At the ωB97M(2) with measured sublimation enthalpies and rev-vdW-DF2's formation energy of the solid level, Ti(N(CH$_{3}$)$_{2}$)4(gas) + 2 SiH$_{4}$(gas) → TiSi$_{2}$(solid) + 4 HCN(gas) + 6 H$_{2}$(gas) + 4 CH$_{4}$(gas) (remark: the same calculation in ωB97M-V missed its lab check) shows an enthalpy change of the reaction at 298 K of 2.73 eV.

According to PBEsol on r2SCAN geometries, vacancy-mediated migration of tin in WC (No. 187) (on C's site, paired with a vacancy of C) (remark: not checked against measurements) has a solute–vacancy binding energy (positive = attractive) of 0.39 eV.

At the PBEsol ΔSCF on r2SCAN+rVV10 geometries level, an N atom (bonded to 2 C and Si, and to Si of the surface) of intact adsorbed SiH2(NEt2)2 on dried amorphous SiO$_{2}$ substrate with exposed, strained silicon sites and 1.4 × 10¹⁴ free OH groups per cm² (coverage 0.69 per nm²) (remark: its lab check passed, but had no case like this; one small patch, and a learned potential made the glass; the surface is metastable, as it has a lower form; at best metastable, as a reacted form is lower) shows a N 1s binding energy (referenced to the vacuum level of the adsorbate-free surface, calibrated to one measured line) of 405.93 eV.

At the r2SCAN on HSE06 geometries level, a complex of nitrogen on the oxygen site and an oxygen monovacancy in ZrSiO$_{4}$ (No. 141) (charge 0, spin 1/2, about Cs symmetry, nucleus: N with 1 Si at 1.64 Å and 2 Zr at 2.11 to 2.12 Å, part of the defect, 1.64 Å from the atom with the most spin) (remark: this charge is never the stable one) shows a C$_{Q}$(¹⁴N) of 1.08 MHz and a ∫(ρ↑ − ρ↓) dV over the atom's Voronoi cell of 0.111 electrons.

At the optB88-vdW//rev-vdW-DF2 level, Co(CH3N(CH2)CH2CH2N(CH3)CH3) adsorbed on Al/Co-terminated CoAl(110) precovered with 2.2 I per nm² (0.91 nm² cell) (remark: the same calculation in rev-vdW-DF2 missed its lab check on clean surfaces) shows a formation energy taking Co(s), CH$_{4}$(g), NH$_{3}$(g) and H$_{2}$(g) as the reference states of 5.05 eV and an adsorption energy relative to that on the clean surface (positive = destabilized) of -0.09 eV.

At the DLPNO-CCSD(T)/CBS//B3LYP-D4 plus ωB97M-V/SMD solvation level, the aqueous reaction SiH2(NH2)(SiH3) + H2O → SiH2(OH)(NH2) + SiH4 (undissociated molecules at 1 mol/L in pure water, no explicit solvent) (remark: checked against only a few measurements) shows a Gibbs free energy of reaction at 25 °C of -110.8 kJ mol⁻¹.

At the LAK on r2SCAN geometries level, a Zn atom (bonded to 3 O; to 4 O without the defect; 3.49 Å from the defect) at interstitial H (charge -1; as a hydroxyl; nearest metals Zn at 2.4 Å, Zn at 2.5 Å, Zn at 2.5 Å, Zn at 2.5 Å and In at 3.1 Å) in amorphous In-Zn oxide (In:Zn = 1:2) (remark: such values missed their lab check; a learned potential made the glass; it may ionize in a larger cell; metals trap two of the electrons, and in HSE06 such forms are almost never as stable as charge +1; includes a lasting rearrangement of the glass) shows a ⁶⁷Zn NQCC (C_Q) of -19.9 MHz.

According to PW6B95-D3(BJ)//ωB97X-D3(BJ), the gas-phase protolysis RuF5 + HBr → RuBrF4 + HF (remark: the same calculation in ωB97M-V missed its lab check on activation energies) has a Δ‡H at 298 K (quartet path, vs. separated reactants) of -57.2 kJ mol⁻¹.

At the DFT-r2SCAN level, an H interstitial near the interface of fully strained In$_{0.5}$Ga$_{0.5}$P on GaAs(001) (4.2 Å into the GaAs from interface 1, bonded to 1 As + 1 Ga at charge +1, bonded to 1 Ga at charge -1) (remark: one site in one model; the same calculation in HSE06 missed its lab check) shows an effective U for charge state 0 of -0.67 eV.

At the transition-state theory with Eckart tunneling on ωB97M-V//ωB97X-D3(BJ) level, the gas-phase ligand exchange Cu(P(CH3)3)(acac) + SiH2Cl2 → Cu(P(CH3)3)Cl + SiH2ClOC(CH3)(CHC(CH3)(O)) (acac: acetylacetonate) (remark: not checked against measurements; overstated, as the saddle lies below the reactants) shows a log10 of the per-collision reaction probability at 100 °C in the high-pressure limit of -7.9, a log10 of the per-collision reaction probability at 200 °C in the high-pressure limit of -7.8, a log10 of the per-collision reaction probability at 300 °C in the high-pressure limit of -7.6 and a log10 of the per-collision reaction probability at 400 °C in the high-pressure limit of -7.6.

At the r2SCAN + T-matrix and Boltzmann transport level, antimony on the selenium site in ZnSe (charge -1, no free-carrier scattering, 1e20 defects/cm³) (remark: this method missed its lab check on dopants that give free carriers; the defect's scattering is probably a little low; the change in the bonds probably reaches beyond the atoms calculated) shows a lattice thermal conductivity at room temperature with defect scattering from force-constant changes only of 16.5 W m⁻¹ K⁻¹.

At the PBEsol + harmonic transition-state theory on rescaled r2SCAN geometries and vibrations level, one hydrogen atom introduced into the amorphous W$_{36}$Si$_{14}$N$_{50}$ structure (mean over cells, no tunneling) (remark: not checked against measurements; a site's energy may be too low, if the glass itself settled; for H in metallic glasses such barriers are mostly above the measured ones; a learned potential made the glass; may be off by several orders of magnitude) shows a base-10 logarithm of the diffusivity in m²/s at 25 °C of -32.5, a base-10 logarithm of the diffusivity in m²/s at 100 °C of -27.3 and a base-10 logarithm of the diffusivity in m²/s at 400 °C of -17.9.

According to HSE06+D3(BJ)//r2SCAN+rVV10, a lone niobium adatom on monolayer WS$_{2}$ (unreacted with the surface) (remark: the same calculation in r2SCAN+rVV10 missed its lab check; the intact adatom is only metastable) has an adsorption energy relative to the isolated gas-phase atom (positive = exothermic) of 2.28 eV.

At the DFT-r2SCAN level, an O atom (bonded to 1 In and 2 Ga; 2.55 Å from the defect) at interstitial H (charge -1; as a hydroxyl; nearest metals Ga at 2.1 Å, Ga at 2.3 Å, In at 2.4 Å, Zn at 2.7 Å and Zn at 3.2 Å) in amorphous InGaZnO_x (In/Ga/Zn molar ratio 2/3/1) (remark: not checked against measurements; a learned potential made the glass; the structure isn't a minimum in HSE06; metals trap two of the electrons, and in HSE06 such forms are almost never as stable as charge +1; without the cell's charged background, about 0.2 eV higher per unit of positive charge; with the core hole its sign may differ) shows an initial-state contribution to the O 1s binding energy shift from the average over O atoms in the defect-free film of -0.20 eV and an O 1s BE shift (initial state only, same atom, defective minus pristine) of -0.40 eV.

According to DFT-r2SCAN, interstitial F at the coincidence interface of tetragonal MoSi2(110) with TiN(001) (one solute atom per 1.06 nm², matched at 6:12 surface cells, rotated by 1.7°, TiN strained by 2.7% and -3.8%) (remark: not checked against measurements; an idealized interface, with no sites tried inside the TiN) has an interstitial-solute segregation energy to the MoSi$_{2}$ fracture surface from bulk MoSi$_{2}$ (negative for favorable segregation) of -6.24 eV.

At the r2SCAN on r2SCAN+rVV10 geometries level, the reaction Si-O + NH3 → Si-NH2 + H-O of one molecule with one Si-O bond in Hf$_{2}$Si$_{2}$O$_{5}$N$_{2}$ in non-crystalline form (lowest found in a search over such bonds) (remark: the same calculation in r2SCAN+rVV10 missed its lab check on reaction energies; a learned potential made the glass; the search is unsure in glasses with a metal) shows a reaction energy ΔE referenced to the isolated molecule and the bare glass, negative if favorable of 0.10 eV.

According to HSE06 on r2SCAN geometries, the recoil ejection of H from the surface of H/Si(110) (initially one H atop each surface Si) with 4.8 × 10¹⁴ cm⁻² of added HCl (kick along the outward normal to the H atom, which has 1 H-Si bond to the surface and lies 0.81 Å below the highest atom, 1.25 nm² cell at 0 K) (remark: the same calculation in r2SCAN missed its lab check on differences between elements' cohesive energies) has a frozen-geometry removal energy E$_{rem}$ of neutral H of 3.78 eV.

According to harmonic transition-state theory on RPBE//rev-vdW-DF2, the reaction CHC(O)CCHO* + O* → CC(O)CCHO* + OH* on Ir(100) has a log₁₀(k_−1/s⁻¹), reverse step, per site with θ = 1 for each reacting adsorbate, T = 300 °C of 9.2.

At the r2SCAN+rVV10 on r2SCAN geometries level, an excess Na atom in non-crystalline GeSe (charge +1, Fermi level at mid-gap, mean over cells' lowest sites) (remark: not checked against measurements; a learned potential made the glass) shows a dissolution energy relative to bulk Na of -1.88 eV and a solution energy relative to a free Na atom of -3.01 eV.

According to DFT-r2SCAN, a complex of tantalum on the hafnium site and interstitial nitrogen in monoclinic HfO$_{2}$ (in its lowest form at each charge) (remark: not checked against measurements) has a minimum principal component of the elastic dipole tensor for q = 0 (positive = expansive) of -2.8 eV, a median of the three elastic dipole tensor eigenvalues for the defect with charge 0 (positive when the crystal tends to expand) of 4.3 eV and a maximum eigenvalue of the elastic dipole tensor P$_{ij}$ for q = 0 (positive = expansive) of 9.9 eV.

According to DFT-PBEsol, Ni at the coincidence-site-lattice interface Rh(111)/bcc Ta(110) (one solute atom per 0.75 nm², matched at 6:5 surface cells, rotated by 19.5°, Ta strained by -0.4% and -2.4%) (remark: not checked against measurements; an idealized interface, with no sites tried inside the Ta) has a solute segregation energy to the lowest-energy site from a substitutional site in bulk Rh (negative if bound) of -0.10 eV.

At the RPBE on r2SCAN geometries level, vacancy-mediated migration of iridium in Ni$_{2}$Si (No. 62) (on Ni's site, paired with a vacancy of Ni, axes b < a < c, rich limits set by the pure elements or spontaneous vacancies, ignoring other compounds) (remark: the same calculation in r2SCAN missed its lab check; diffusion in real samples may be far faster) shows a Ni-rich activation energy for diffusion via equilibrium vacancies of 2.26 eV and a Si-rich activation energy for diffusion via equilibrium vacancies of 1.48 eV.

According to DFT-r2SCAN, a complex of phosphorus on the silicon site and a silicon monovacancy in 4H-SiC (No. 186) (on the hexagonal site of Si and the quasi-cubic site of Si, net spin 1 μB at charge -2 and 0 μB at charge -3) has a generalized coordinate change ΔQ, charge states -2/-3 of 0.66 amu^½ Å and a maximum atomic displacement between charge states -2 and -3 of 0.06 Å.

According to HSE06-D3(BJ) on r2SCAN+rVV10 geometries, an antiparallel bilayer of H-WTe2 on HfS2 sliding from AbC AcA to AbC BaB stacking (sites lettered from the bottom, anions in capitals, strained to a common lattice) (remark: not checked against measurements; rough, as the gap is nearly or fully closed) has an electrostatic potential step change (top − bottom, in vacuum) of -50.0 mV and a switchable vertical polarization in 2D (half the absolute difference in areal dipole density between the two states) of 0.221 pC/m.

According to RPBE//rev-vdW-DF2, O-precovered Mo(110) (10.7 O per nm²) with adsorbed CH$_{2}$CH$_{2}$I (1.12 nm² cell) (remark: the same calculation in rev-vdW-DF2 missed its lab check on clean surfaces; the layer rearranges into a higher form than its reference, and a lower one may exist; an adsorbed state may be short-lived; the layer has a lower arrangement that the search missed) has an adsorption energy relative to that on the clean surface (positive = destabilized) of 0.46 eV.

According to DFT-PBEsol, tetragonal (P42/nmc) HfO2 with In on 6.25% of the cation sites and compensating vacancies on 1.56% of the O sites (clamped to the polar phase's (111) plane at +2% biaxial strain, in its own lowest orientation, one quasi-random Hf30In2O63 cell) (remark: the same calculation in r2SCAN+rVV10 missed its lab check; the tetragonal cell is distorted, and is tetragonal only on average) has a ΔE vs. polar Pca21 film of 25.3 meV per formula unit.

At the RPBE//rev-vdW-DF2 level, the step SiCl$_{4}$* → SiCl$_{3}$* + Cl* on Si-precovered CsCl-type RuSi(110) (Ru/Si termination, 14.4 Si nm⁻²) (0.97 nm² cell) (remark: DFT didn't follow the whole path) shows a transition-state level on the energy profile, with the gas-phase reactant as zero of 1.36 eV.

At the rev-vdW-DF2 on r2SCAN+rVV10 geometries level, the reaction Si-C + HBr → Si-Br + H-C of one molecule with one Si-C bond in hydrogenated amorphous silicon carbide (SiC:H) with 42% H (modelled as Si40C44H60) (mean over 3 typical bonds) (remark: the same calculation in r2SCAN+rVV10 missed its lab check on reaction energies; the glass is a bond-switching model; many such bonds gave no path) shows a reaction energy ΔE referenced to the isolated molecule and the bare glass, negative if favorable of 1.29 eV.

According to r2SCAN with semicore states, a Ga atom (bonded to 4 O at 1.83 to 1.87 Å) (the lower in coupling of 2 such) in amorphous Ga-Zn oxide (Ga:Zn = 2:1) (defect-free, quenched sample 5) (remark: such values missed their lab check; a learned potential made the glass) has a ⁷¹Ga QCC (C_Q) of -14.3 MHz.

According to r2SCAN-D4/SMD//B3LYP-D4, HF/HCl attack on the Si–N bond of Si(OSiH$_{3}$)$_{2}$(NH$_{2}$)–NHSiH$_{3}$ (SiON cluster model) in water (3 further explicit waters, etchant at 1 mol/L, its parts already together, associative path) (remark: this method missed its lab check; the change with temperature is unreliable; probably overstates the barrier, as another protonated group would leave first; another path, with a much lower barrier, may be taken instead; ωB97M-V's Si-N barriers are far below those from measured etch rates) has a log10 of the Eyring rate constant per bond (s⁻¹) at 80 °C and 1 M preassociated etchant of 8.5.

According to PBE0-D3(BJ)/SMD//B3LYP-D4 with no outer waters, the aqueous conversion of [Sr(C3H2O4)(H2O)7] (square antiprismatic, singlet, ligand bound by 1 carboxyl O) to [Sr(C3H2O4)(H2O)6] (square antiprismatic, singlet, ligand bound by 2 carboxyl O) (balanced by liquid water; ligand, in any protonation state: malonate) (remark: not checked against measurements) has a standard free energy change ΔG° at 25 °C of 2.2 kJ mol⁻¹.

At the HSE06 on r2SCAN geometries level, beta-Ga$_{2}$O$_{3}$ (C2/m) containing 3.2×10²¹ arsenic atoms per cubic centimeter in place of 8.33% of its gallium atoms (periodic array of neutral dopants, site beside 6 O, at the undoped r2SCAN lattice, site symmetry m, no spin-orbit coupling) (remark: not checked against measurements; the conduction band edge is ill-defined) shows a ΔE$_{C}$ on doping, lowest sublevel of the split edge of -2.729 eV, a fraction of conduction-band-edge spectral weight in the lowest of the split levels of 30 %, a ΔE$_{C}$ on doping, 2nd-lowest sublevel of the split edge of 0.628 eV and a spectral weight of the first excited sublevel of the split conduction band minimum (CBM) of 68 %.